crystal	functional	remark	result
the gas-phase reaction [GaMe3]2 → 2 GaMe3	ωB97M-V//PBE0-D3(BJ)	-	dissociation enthalpy at 298 K 23.0 kJ/mol; Gibbs energy of reaction at 298 K and 1 bar -34 kJ/mol; Gibbs energy of reaction at 500 K and 1 bar -71 kJ/mol; Gibbs energy of reaction at 700 K and 1 bar -105 kJ/mol
gas-phase reaction [Ag(NH2)]2 → 2 Ag(NH2)	ωB97M-V//PBE0-D3(BJ) in PySCF	not checked against measurements	dissociation enthalpy at 298 K 197.8 kJ/mol
the gas-phase reaction [GaBr]2 → 2 GaBr	r2SCAN-D4//PBE0-D3(BJ)	-	dissociation enthalpy at 298 K 64.3 kJ/mol
the gas-phase reaction [GaCl2(NEt2)]2 → 2 GaCl2(NEt2)	ωB97M-V//PBE0-D3(BJ)	not checked against measurements	dissociation enthalpy at 298 K 245.8 kJ/mol; Gibbs energy of reaction at 298 K and 1 bar 173 kJ/mol; Gibbs energy of reaction at 500 K and 1 bar 127 kJ/mol; Gibbs energy of reaction at 700 K and 1 bar 83 kJ/mol
gas-phase reaction [Mg(SiMe3)2]2 → 2 Mg(SiMe3)2	r2SCAN-D4//PBE0-D3(BJ)	not checked against measurements	dissociation enthalpy at 298 K 87.4 kJ/mol
gas-phase reaction [Li(NMe2)]2 → 2 Li(NMe2)	ωB97M-V//PBE0-D3(BJ)	not checked against measurements	dissociation enthalpy at 298 K 229.9 kJ/mol; Gibbs energy of reaction at 298 K and 1 bar 179 kJ/mol; Gibbs energy of reaction at 500 K and 1 bar 143 kJ/mol; Gibbs energy of reaction at 700 K and 1 bar 108 kJ/mol
gas-phase reaction [BH2(vinyl)]2 → 2 BH2(vinyl)	PBE0-D3(BJ)	not checked against measurements	dissociation enthalpy at 298 K 142.9 kJ/mol; reaction entropy at 298 K and 1 bar 184 J/(mol K)
gas-phase reaction [BMe3]2 → 2 BMe3	CCSD(T)//PBE0-D3(BJ)	not checked against measurements; the dimer is a loose pair	dissociation enthalpy at 298 K 7.3 kJ/mol
gas-phase reaction [ZrMe4]2 → 2 ZrMe4	ωB97M-V//PBE0-D3(BJ)	not checked against measurements	dissociation enthalpy at 298 K 46.4 kJ/mol; Gibbs energy of reaction at 298 K and 1 bar -12 kJ/mol; Gibbs energy of reaction at 500 K and 1 bar -50 kJ/mol; Gibbs energy of reaction at 700 K and 1 bar -87 kJ/mol
gas-phase reaction Mo2O4Cl4 → 2 MoO2Cl2	optB88-vdW//PBE0-D3(BJ)	not checked against measurements	dissociation enthalpy at 298 K 22.4 kJ/mol
gas-phase reaction [Mo(OMe)4]2 → 2 Mo(OMe)4	r2SCAN-D4//PBE0-D3(BJ)	not checked against measurements; a ground state's spin is unsure	dissociation enthalpy at 298 K 181.1 kJ/mol
gas-phase reaction [BiCl3]2 → 2 BiCl3	ωB97M(2)//PBE0-D3(BJ)	not checked against measurements	dissociation enthalpy at 298 K 47.2 kJ/mol
the gas-phase reaction Al2(CH3CH(CH2)CH3)6 → 2 Al(CH3CH(CH2)CH3)3	PBE0-D3(BJ)	not checked against measurements	dissociation enthalpy at 298 K 82.1 kJ/mol; reaction entropy at 298 K and 1 bar 226 J/(mol K)
the gas-phase reaction [Sc(SiH3)3]2 → 2 Sc(SiH3)3	PBE0-D3(BJ)	not checked against measurements	dissociation enthalpy at 298 K 375.7 kJ/mol; reaction entropy at 298 K and 1 bar 292 J/(mol K)
gas-phase reaction [Sc(OtBu)3]2 → 2 Sc(OtBu)3	ωB97M(2)//PBE0-D3(BJ)	not checked against measurements	dissociation enthalpy at 298 K 305.0 kJ/mol
gas-phase reaction Ti2Cl8 → 2 TiCl4	ωB97M(2)//PBE0-D3(BJ)	not checked against measurements	dissociation enthalpy at 298 K 11.1 kJ/mol